Computed values

DFT-HSE06 run on hexagonal boron nitride, (Hᵢ + Hᵢ) complex, at the measured lattice, charge +1, spin 1/2, about Cs symmetry, nucleus: N with 1 H at 1.03 Å and 3 B at 1.52 to 1.56 Å, 2.28 Å from the atom with the most spin (remark: this charge is never the stable one) finished: smallest-magnitude principal value of the ¹⁴N hyperfine tensor = 15.8 MHz, intermediate-magnitude principal value of the ¹⁴N hyperfine tensor = 15.9 MHz, A(¹⁴N) principal value (largest in magnitude) = 20.5 MHz, core contribution to A_iso(¹⁴N) = -0.95 MHz
DFT-HSE06 run on β-Si3N4 [P63/m], interstitial Ta, charge 0, spin 1/2, about S6 symmetry, nucleus: N with 3 Si at 1.72 to 1.74 Å, 3.34 Å from the atom with the most spin, mean of 6 alike finished: smallest-magnitude principal value of the ¹⁴N hyperfine tensor = 2.13 MHz, intermediate-magnitude principal value of the ¹⁴N hyperfine tensor = 2.18 MHz, A(¹⁴N) principal value (largest in magnitude) = 3.86 MHz, core contribution to A_iso(¹⁴N) = -0.38 MHz
DFT-HSE06 run on sinoite (disilicon dinitride oxide), (V_O + Hᵢ) complex, charge -2, spin 1/2, about C1 symmetry, nucleus: N with 3 Si at 1.70 to 1.83 Å, 3.46 Å from the atom with the most spin finished: smallest-magnitude principal value of the ¹⁴N hyperfine tensor = 39.4 MHz, intermediate-magnitude principal value of the ¹⁴N hyperfine tensor = 39.7 MHz, A(¹⁴N) principal value (largest in magnitude) = 44.9 MHz, core contribution to A_iso(¹⁴N) = -0.95 MHz
DFT-HSE06 run on aluminium nitride, (B_Al + V_Al) complex, charge 0, spin 3/2, about C1 symmetry, nucleus: N with 1 B at 1.59 Å and 2 Al at 1.93 to 1.94 Å, with the most spin finished: smallest-magnitude principal value of the ¹⁴N hyperfine tensor = -2.31 MHz, intermediate-magnitude principal value of the ¹⁴N hyperfine tensor = -2.49 MHz, A(¹⁴N) principal value (largest in magnitude) = 34.5 MHz, core contribution to A_iso(¹⁴N) = -12.4 MHz